DFT results

Formula & Space group & Case & Functional & Remark & Result \\
\hline
RhCoZnAl & F-43m & neutral Al vacancy, 32-atom cell & OFR2 & - & electronic density of states near the Fermi level (within about 0.4 eV) 0.599 states/eV per atom; spin polarization ratio near the Fermi energy -41.04 %; M$_{tot}$ per cell 5.73 μ_B; maximum atom-resolved spin moment 1.240 μ_B \\
PtAgCuAl$_9$ & #99 & lead dopant on an aluminum site (site 9 of 9), 1 of 36 replaced & HSE06 hybrid DFT & - & electronic density of states near the Fermi level (within about 0.4 eV) 0.268 states/eV per atom \\
La$_4$Pt$_4$MgIn & #83 & - & DFT-LDA & - & electronic density of states near the Fermi level (within about 0.4 eV) 0.658 states/eV per atom; G$_{Hill}$ 32.32 GPa; isotropic Young's modulus in the Voigt–Reuss–Hill (VRH) scheme 87.03 GPa; largest normal-mode wavenumber at the simulation cell's Brillouin-zone center 193.8 cm^-1; Poisson's ratio (Hill) 0.347; longitudinal wave speed c$_L$ in a polycrystal 3.619 km s⁻¹ \\
MoCoP & #62 & neutral phosphorus monovacancy, 24-site supercell & HSE06 hybrid DFT & - & electronic density of states near the Fermi level (within about 0.4 eV) 0.403 states/eV per atom \\
VCoNi$_3$Si$_7$ & #38 & - & GGA-PBEsol & - & electronic density of states near the Fermi level (within about 0.4 eV) 0.391 states/eV per atom \\
HfTaSSe$_3$ & #156 & neutral sulfur interstitial, 24-site supercell & MS0 & doubtful: the average over energy may be far from the value at the Fermi level itself, and can even change the other way & electronic density of states near the Fermi level (within about 0.4 eV) 0.243 states/eV per atom \\
La$_2$Zn$_4$InGa & #25 & - & WC & - & electronic density of states near the Fermi level (within about 0.4 eV) 0.482 states/eV per atom \\
Y4SiAsS2 & P2/m & Sn substituting for Si, 1 in 4 & DFT-LDA & - & electronic density of states near the Fermi level (within about 0.4 eV) 0.249 states/eV per atom \\
CaNi$_2$In$_2$ & #139 & neutral antisite calcium on the nickel sublattice, 25-site supercell & r2SCAN meta-GGA & - & electronic density of states near the Fermi level (within about 0.4 eV) 0.605 states/eV per atom \\
Si$_7$C & #6 & phosphorus dopant on a silicon site (site 5 of 7), 3.57% P substitution & HSE06 hybrid DFT & - & electronic density of states near the Fermi level (within about 0.4 eV) 0.114 states/eV per atom \\
CoPd5As & P4/mmm & neutral Pd vacancy (11-fold site), 28-atom cell & r2SCAN meta-GGA & - & electronic density of states near the Fermi level (within about 0.4 eV) 0.426 states/eV per atom; M$_{tot}$ per cell 0.041 μ_B; maximum atom-resolved spin moment 2.485 μ_B \\
Cu$_3$Sn & #194 & iridium dopant on a tin site, 1 of 6 replaced & r2SCAN meta-GGA & - & electronic density of states near the Fermi level (within about 0.4 eV) 0.334 states/eV per atom \\
Sc5SeS5 & P-1 & - & WC & - & electronic density of states near the Fermi level (within about 0.4 eV) 0.393 states/eV per atom \\
Sr$_2$Ag$_4$In$_3$Al & #115 & neutral antisite silver on the indium sublattice (4-fold site), 30-site supercell & r2SCAN meta-GGA & - & electronic density of states near the Fermi level (within about 0.4 eV) 0.468 states/eV per atom \\
V12Al3Sn & Pmmm & neutral Al vacancy (site 1 of 2), 32-atom cell & DFT-LDA & - & electronic density of states near the Fermi level (within about 0.4 eV) 1.348 states/eV per atom \\
Pd9AuSn2 & P4/mmm & - & GGA-PBEsol & - & electronic density of states near the Fermi level (within about 0.4 eV) 0.802 states/eV per atom \\
CuAl2-type AgIn$_2$ & - & arsenic dopant on an indium site, 1 of 16 replaced & r2SCAN meta-GGA & - & electronic density of states near the Fermi level (within about 0.4 eV) 0.347 states/eV per atom \\
CaMg$_2$Au$_2$ & #123 & - & GGA-PBEsol & - & electronic density of states near the Fermi level (within about 0.4 eV) 0.457 states/eV per atom \\
TaMoTe$_4$ & #31 & - & MS-PBEl & - & electronic density of states near the Fermi level (within about 0.4 eV) 0.402 states/eV per atom \\
W13Cr3 & Amm2 & Ti substituting for W (site 2 of 7), 1 in 26 & HSE06 hybrid DFT & - & electronic density of states near the Fermi level (within about 0.4 eV) 0.333 states/eV per atom \\
IrCoZn$_6$ & #25 & - & HSE06 hybrid DFT & - & electronic density of states near the Fermi level (within about 0.4 eV) 0.324 states/eV per atom \\
In3Ga3Se8 & R-3m & neutral Ga-on-Se antisite (next to 2 Ga and 2 In), 28-atom cell & MS-B86bl & - & electronic density of states near the Fermi level (within about 0.4 eV) 0.195 states/eV per atom \\
Zr4Co7Ge6 & Im-3m & neutral Co vacancy (6-fold site), 34-atom cell & r2SCAN meta-GGA & - & electronic density of states near the Fermi level (within about 0.4 eV) 0.505 states/eV per atom \\
La$_8$As$_5$P & #82 & neutral lanthanum monovacancy (3-fold site), 28-site supercell & AM05 & - & electronic density of states near the Fermi level (within about 0.4 eV) 0.793 states/eV per atom \\
Zr4V4RuNi3 & Amm2 & neutral Ru-on-Zr antisite (next to 6 Ni, 1 Ru, 5 V and 4 Zr), 36-atom cell & HSE06 hybrid DFT & - & electronic density of states near the Fermi level (within about 0.4 eV) 0.713 states/eV per atom \\
InAl$_5$ & #123 & germanium dopant on an aluminum site (site 1 of 3), 1 of 20 replaced & GGA-PBEsol & - & electronic density of states near the Fermi level (within about 0.4 eV) 0.425 states/eV per atom \\
Mo$_6$SnSe$_8$ & #148 & antimony dopant on a tin site, 1 of 4 replaced & GFN1-xTB (tight binding) & - & electronic density of states near the Fermi level (within about 0.4 eV) 0.771 states/eV per atom \\
Zr$_4$GaN$_2$S & #187 & hafnium dopant on a zirconium site (site 2 of 2), 1 of 16 replaced & r2SCAN meta-GGA & - & electronic density of states near the Fermi level (within about 0.4 eV) 0.385 states/eV per atom \\
ordered In$_{2}$S$_{0.5}$Se$_{0.5}$Te$_{2}$ & Cm & - & OFR2 & - & electronic density of states near the Fermi level (within about 0.4 eV) 0.234 states/eV per atom \\
InPd$_4$BiSb$_2$ & #44 & - & r2SCAN+SOC & - & electronic density of states near the Fermi level (within about 0.4 eV) 0.449 states/eV per atom \\
Pd$_2$Ag$_5$ & #12 & neutral palladium monovacancy, 28-site supercell & GGA-PBEsol & - & electronic density of states near the Fermi level (within about 0.4 eV) 0.289 states/eV per atom \\
La$_3$Ru$_2$ & #167 & neutral interstitial hydrogen, 30-site supercell & GGA-PBEsol & - & electronic density of states near the Fermi level (within about 0.4 eV) 0.637 states/eV per atom \\